Relaxed structures from a DFT study of O on P's site next to a vacancy of Ga in GaP (F-43m)

They can include metastable forms, forms that only their symmetry keeps from distorting, and reference structures, such as a clean host or a free molecule. Many lattices were held, and may come from another functional. Learned potentials proposed many of the starting structures, and made any amorphous part.

A supercell with the defect (31 Ga, 1 O and 31 P atoms, net moment 2 μB), relaxed in r2SCAN:
63
Lattice="0 0 10.9039 0 10.9039 0 -10.9039 0 0" pbc="T T T"
Ga -5.425 0.045 0.013
Ga -8.225 8.151 0.013
Ga -10.899 0.04 0.052
Ga -8.219 2.721 0.052
Ga -2.638 2.945 0.089
Ga -0.22 5.363 0.089
O -1.671 4.395 1.057
P -4.086 6.812 1.328
P -9.556 1.378 1.437
P -4.013 1.437 1.37
P -6.811 4.087 1.365
P -9.616 6.738 1.37
P -6.807 9.532 1.356
P -1.361 9.537 1.364
Ga -2.637 5.363 2.508
Ga -8.18 0.003 2.732
Ga -2.672 0.041 2.731
Ga -5.445 2.721 2.731
Ga -8.218 5.4 2.731
Ga -10.899 8.172 2.731
Ga -5.441 8.167 2.721
P -4.012 4.081 4.016
P -1.356 6.739 4.015
P -6.797 1.352 4.1
P -1.287 1.379 4.073
P -9.556 4.015 4.073
P -6.822 6.795 4.076
P -9.53 9.523 4.1
P -4.069 9.548 4.076
Ga -10.897 0.003 5.449
Ga -8.18 2.719 5.449
Ga -2.671 2.721 5.411
Ga -10.898 5.399 5.411
Ga -5.424 5.439 5.407
Ga -2.713 8.151 5.406
Ga -8.174 8.159 5.455
Ga -5.432 10.901 5.455
P -9.529 1.352 6.832
P -4.069 1.376 6.808
P -6.807 4.096 6.823
P -1.361 4.088 6.819
P -9.554 6.796 6.807
P -4.097 6.823 6.789
P -6.816 9.543 6.813
P -1.371 9.533 6.823
Ga -2.714 0.046 8.205
Ga -10.899 2.721 8.183
Ga -5.442 2.731 8.188
Ga -8.225 5.44 8.205
Ga -2.743 5.468 8.151
Ga -5.461 8.186 8.17
Ga -0.006 8.167 8.188
Ga -8.175 10.901 8.196
P -4.087 4.124 9.544
P -6.842 6.823 9.533
P -1.399 6.812 9.544
P -4.097 9.567 9.533
P -6.823 1.375 9.561
P -1.356 1.437 9.617
P -9.616 4.082 9.617
P -9.554 9.548 9.56
Ga -5.48 5.469 10.888
Ga -2.743 8.205 10.888

A supercell with the defect (31 Ga, 1 O and 31 P atoms, net moment 2 μB), relaxed in HSE06:
63
Lattice="0 0 10.9039 0 10.9039 0 -10.9039 0 0" pbc="T T T"
Ga -5.425 0.045 0.013
Ga -8.224 8.15 0.013
Ga -10.903 0.041 0.053
Ga -8.219 2.725 0.053
Ga -2.637 2.951 0.088
Ga -0.226 5.363 0.089
O -1.676 4.401 1.05
P -4.089 6.815 1.326
P -9.556 1.377 1.444
P -4.011 1.44 1.367
P -6.811 4.088 1.364
P -9.619 6.737 1.368
P -6.808 9.533 1.356
P -1.362 9.536 1.364
Ga -2.637 5.364 2.501
Ga -2.671 0.042 2.727
Ga -5.444 2.721 2.731
Ga -8.219 5.399 2.727
Ga -10.898 8.171 2.732
Ga -5.442 8.168 2.723
Ga -8.176 10.902 2.738
P -4.011 4.085 4.012
P -1.358 6.738 4.012
P -6.795 1.352 4.1
P -1.28 1.38 4.072
P -9.556 4.008 4.074
P -6.825 6.794 4.075
P -9.529 9.521 4.101
P -4.067 9.551 4.075
Ga -2.672 2.725 5.41
Ga -10.902 5.399 5.411
Ga -5.425 5.439 5.407
Ga -2.713 8.15 5.407
Ga -8.176 2.714 5.454
Ga -8.173 8.157 5.457
Ga -10.893 10.902 5.453
Ga -5.432 10.899 5.456
P -9.53 1.351 6.835
P -4.067 1.377 6.805
P -6.808 4.096 6.823
P -1.362 4.088 6.819
P -9.555 6.794 6.806
P -4.098 6.824 6.787
P -6.816 9.542 6.813
P -1.37 9.533 6.822
Ga -2.713 0.045 8.205
Ga -10.898 2.72 8.185
Ga -5.442 2.729 8.188
Ga -8.224 5.439 8.206
Ga -2.743 5.468 8.151
Ga -5.459 8.185 8.171
Ga -0.004 8.167 8.188
Ga -8.173 10.899 8.198
P -4.089 4.125 9.541
P -6.843 6.824 9.532
P -1.4 6.814 9.542
P -4.098 9.569 9.532
P -6.825 1.377 9.562
P -1.358 1.44 9.618
P -9.619 4.084 9.618
P -9.555 9.55 9.562
Ga -5.479 5.468 10.888
Ga -2.743 8.205 10.887

A supercell with the defect (31 Ga, 1 O and 31 P atoms, net moment 2 μB), relaxed in PBEsol:
63
Lattice="0 0 10.9039 0 10.9039 0 -10.9039 0 0" pbc="T T T"
Ga -5.424 0.047 0.015
Ga -8.225 8.15 0.015
Ga -10.889 0.045 0.06
Ga -8.222 2.712 0.059
Ga -2.637 2.947 0.089
Ga -0.221 5.363 0.088
O -1.676 4.403 1.049
P -4.088 6.815 1.327
P -4.01 1.435 1.372
P -6.812 4.085 1.367
P -9.613 6.736 1.373
P -6.807 9.533 1.355
P -1.359 9.539 1.367
P -9.573 1.396 1.461
Ga -2.637 5.363 2.505
Ga -8.186 0.007 2.726
Ga -2.667 0.045 2.741
Ga -5.445 2.719 2.732
Ga -8.222 5.393 2.74
Ga -10.897 8.172 2.732
Ga -5.443 8.168 2.722
P -4.01 4.079 4.017
P -1.353 6.735 4.016
P -6.799 1.351 4.1
P -1.265 1.397 4.055
P -9.573 3.991 4.056
P -6.823 6.795 4.078
P -9.531 9.526 4.101
P -4.069 9.548 4.078
Ga -0.002 0.008 5.444
Ga -8.185 2.725 5.444
Ga -2.666 2.711 5.407
Ga -10.889 5.392 5.407
Ga -5.424 5.437 5.405
Ga -2.711 8.149 5.405
Ga -8.176 8.161 5.454
Ga -5.435 10.901 5.455
P -9.53 1.351 6.83
P -4.069 1.374 6.808
P -6.807 4.097 6.823
P -1.359 4.085 6.817
P -9.552 6.795 6.808
P -4.097 6.822 6.788
P -6.816 9.542 6.814
P -1.371 9.533 6.823
Ga -2.741 5.467 8.149
Ga -2.711 0.048 8.207
Ga -10.897 2.719 8.184
Ga -5.442 2.73 8.188
Ga -8.225 5.437 8.206
Ga -5.459 8.185 8.17
Ga -0.004 8.169 8.187
Ga -8.176 10.901 8.195
P -4.088 4.125 9.542
P -6.842 6.823 9.533
P -1.4 6.814 9.541
P -4.097 9.568 9.533
P -6.823 1.374 9.561
P -1.353 1.436 9.621
P -9.613 4.079 9.62
P -9.552 9.548 9.561
Ga -5.48 5.467 10.889
Ga -2.741 8.207 10.889

A supercell with the defect (31 Ga, 1 O and 31 P atoms, net moment 2 μB), relaxed in RPBE:
63
Lattice="0 0 10.9039 0 10.9039 0 -10.9039 0 0" pbc="T T T"
Ga -5.425 0.048 0.015
Ga -8.225 8.151 0.015
Ga -10.888 0.055 0.073
Ga -8.232 2.71 0.073
Ga -2.633 2.928 0.093
Ga -0.202 5.359 0.093
O -1.634 4.361 1.091
P -4.084 6.81 1.335
P -4.01 1.431 1.374
P -6.811 4.084 1.368
P -9.609 6.736 1.374
P -6.815 9.541 1.355
P -1.358 9.537 1.368
P -9.614 1.437 1.5
Ga -2.633 5.358 2.523
Ga -8.198 0.021 2.723
Ga -2.653 0.055 2.743
Ga -5.445 2.718 2.734
Ga -8.232 5.38 2.742
Ga -10.896 8.172 2.734
Ga -5.446 8.172 2.72
P -1.226 1.436 4.015
P -9.614 3.952 4.015
P -4.009 4.078 4.021
P -1.352 6.735 4.021
P -6.8 1.351 4.101
P -6.828 6.79 4.076
P -9.529 9.526 4.101
P -4.064 9.553 4.076
Ga -0.004 0.021 5.431
Ga -8.198 2.729 5.431
Ga -2.653 2.709 5.397
Ga -10.887 5.379 5.397
Ga -5.425 5.437 5.404
Ga -2.71 8.15 5.404
Ga -8.175 8.159 5.455
Ga -5.433 10.901 5.455
P -9.529 1.351 6.829
P -4.064 1.376 6.803
P -6.815 4.097 6.814
P -1.358 4.084 6.818
P -9.555 6.79 6.802
P -4.096 6.822 6.789
P -6.815 9.541 6.815
P -1.372 9.541 6.814
Ga -2.711 0.047 8.205
Ga -10.896 2.718 8.184
Ga -5.447 2.732 8.183
Ga -8.225 5.437 8.205
Ga -2.74 5.466 8.151
Ga -5.458 8.184 8.172
Ga -0.006 8.172 8.183
Ga -8.175 10.901 8.197
P -4.085 4.117 9.545
P -6.841 6.822 9.534
P -1.392 6.81 9.545
P -4.096 9.567 9.534
P -6.828 1.376 9.566
P -1.352 1.431 9.62
P -9.608 4.078 9.62
P -9.555 9.554 9.566
Ga -5.478 5.466 10.89
Ga -2.74 8.204 10.89
